Simulation summary

Zn on Si's site next to Zn on Si's site in diamond cubic Si [Fd-3m] (charge -1, spin 1/2, about C2h symmetry, nucleus: Si with 1 Zn at 2.33 Å and 3 Si at 2.33 to 2.36 Å, 4.02 Å from the atom with the most spin, mean of 2 alike) was studied in PBEsol on HSE06 geometries (remark: probably depends on the cell's size), where its net unpaired spin inside the atomic Voronoi polyhedron equals 0.004 electrons.
Within r2SCAN+rVV10, the etch step (*O)3SiCl + H2O(g) → (*O)3Si(OH) + HCl(g) (H2O replacing Cl) on α-cristobalite SiO2 cut along the (101) plane and hydroxylated to 4.9 Q³ Si–OH groups per nm² (cell area 1.63 nm²) (remark: charges from the smooth valence density) is found to have a Bader charge QB (reacting Si, TS) of 3.22 e, a Bader charge QB (reacting Cl, TS) of -0.75 e, a Bader charge QB (reacting O, TS) of -1.48 e and a Bader charge QB (reacting H, TS) of 0.71 e.
Within DFT (LDA), polar orthorhombic (Pca21) HfO2 with Gd on 12.5% of the cation sites and Nb on 12.5% of the cation sites (stress-free, one quasi-random Hf24Gd4Nb4O64 cell) (remark: not checked against measurements) is found to have a mean optical dielectric constant of 5.37.
The S-H pair (S_N–H_i) in GaN (charge 0, atom: N with 4 Ga at 1.91 to 1.97 Å, 2.4 Å from the defect) was studied in PBEsol ΔSCF on r2SCAN geometries (remark: such values missed their lab check), where its change in nitrogen 1s binding energy from its perfect-crystal value equals -0.37 eV.
the gas-phase ion-pair formation e⁻ + AsH2(OEt) → AsH2⁻ + OEt⁺ (rearranged) + e⁻ was studied in PBE0-D3(BJ)//ωB97X-D3(BJ) (remark: not checked against measurements), where its 0 K thermochemical threshold energy equals 7.89 eV.
the cleavage of the Si–N bond in the silicon nitride model cluster Si(NHSiH3)2(OH)-NHSiH3 by aqueous OH⁻ in the presence of N(CH3)4⁺ (3 additional explicit water molecules, 1 M preassociated etchant, associative pathway) was studied in ωB97M-V/C-PCM//B3LYP-D4 (remark: this method missed its lab check; the change with temperature is unreliable; ωB97M-V's Si-N barriers are far below those from measured etch rates), where its per-bond log10 TST rate (rate in s⁻¹) for 1 M preassociated etchant at T = 80 °C equals 3.0.
a t-Hf0.5Zr0.5O2 (110) slab in vacuum (P42/nmc, 6 cation layers) (indexed using lattice parameters 3.6, 3.6 and 5.2 Å, alternating planes of hafnium and zirconium, uptake of 2 HCl per 26 Å² cell on each face) was studied in r2SCAN+rVV10 (remark: not checked against measurements; it may have no barrier to the lower form; only metastable), where its in-plane cation–anion polar displacement magnitude δ∥ at the film center equals 0.062 Å and its mid-film cation–anion polar displacement (out-of-plane magnitude) equals 0.000 Å.
Within hybrid DFT (HSE06), interstitial O in amorphous InGaZnO4 of low density (4.75 g/cm³) (at a site where it rests at charge 0 as a peroxide ion, with O bonded to Zn at 2.01 Å, In at 2.25 Å, and O bonded to Ga at 1.90 Å, In at 2.27 Å, Fermi level at the conduction band minimum, against ½O2) (remark: a learned potential made the glass; not checked against measurements, and a related check on crystals missed; one site in one model) is found to have an E^f (q = 0) of 0.68 eV and an E^f (q = -2) of -1.30 eV.
An O atom (bonded to 3 In; 3.72 Å from the defect) at an O vacancy (charge +2; the missing O was bonded to 2 In and 1 Ga; nearest metals In at 2.3 Å, Ga at 2.4 Å, In at 2.4 Å, In at 2.7 Å and Ga at 3.5 Å) in amorphous mixed oxide of indium, gallium and zinc in the atomic proportions 2:1:1 was studied in DFT (r2SCAN) (remark: such values missed their lab check; a learned potential made the glass; includes a lasting rearrangement of the glass), where its ¹⁷O quadrupolar coupling constant C_Q equals 3.76 MHz and its EFG asymmetry parameter η equals 0.52.
Within RPBE on r2SCAN geometries, hafnium on the gold sublattice at the γus configuration for (111) slip by 1/6[11-2] in Au [Fm-3m] (remark: not checked against measurements) is found to have an E_seg at the site nearest the fault plane, negative for binding of 0.061 eV and a segregation energy at the lowest-energy site near the fault (negative = bound) of -0.007 eV.
Within r2SCAN+rVV10, a t-ZrO2 (110) slab in vacuum (P42/nmc, 6 cation layers) (top and bottom surfaces each with 4 H2O added per 26 Å², Miller indices of the 3.6 × 3.6 × 5.2 Å cell) (remark: not checked against measurements) is found to have a d_1,2 (cation layers numbered from the surface, mean of both surfaces) of 2.542 Å, a d_2,3 (cation layers numbered from the surface, mean of both surfaces) of 2.537 Å and a d_3,4 (cation layers numbered from the surface, mean of both surfaces) of 2.545 Å.
Within optB88-vdW//rev-vdW-DF2, the step AlBr(ad) + H(ad) → Al(ad) + HBr(ad) on the Al termination of Al3Ti(110) (remark: the same calculation in rev-vdW-DF2 missed its lab check; only an estimate, as no saddle converged) is found to have an Ea relative to separately adsorbed reactants of 1.87 eV.
An H atom (neighbours Ga at 1.59 Å (which has 3 O), In at 2.03 Å (4 O); nearest O at 2.55 and 2.80 Å) at an O vacancy holding one H (charge +1; as H on metal; the missing O was bonded to 1 In, 1 Ga and 2 Zn; nearest metals Ga at 1.7 Å, In at 2.2 Å, Zn at 2.9 Å, Zn at 3.0 Å and Zn at 3.0 Å) in amorphous mixed oxide of indium, gallium and zinc in the atomic proportions 3:1:2 was studied in DFT (r2SCAN) (remark: such values missed their lab check, which had only other elements; a learned potential made the glass; includes a lasting rearrangement of the glass), where its ²H quadrupole coupling constant C_Q equals 0.069 MHz and its EFG asymmetry parameter η equals 0.40.
the gas-phase dissociation GeMeI3⁻ → GeMeI2 + I⁻ was studied in ωB97M-V//ωB97X-D3(BJ) (remark: not checked against measurements), where its 0 K dissociation energy equals 1.59 eV.
Within ωB97M-V without VV10//ωB97X-D3(BJ), gaseous Nb(OMe) (name: methoxoniobium) (remark: not checked against measurements) is found to have a mean electronic polarisability at zero frequency of 15.7 Å³.
the dissociation of adsorbed O2 into 2 O adatoms on Ru(0001) at a Cp coverage of 1.9 nm⁻² (supercell area of 1.59 nm²) was studied in r2SCAN+rVV10//rev-vdW-DF2 (remark: the same calculation in rev-vdW-DF2 missed its lab check on clean surfaces' barriers; an adsorbed state may be short-lived; the saddle is mainly another motion than the bond's breaking), where its reaction barrier measured from the adsorbed reactant equals 0.21 eV.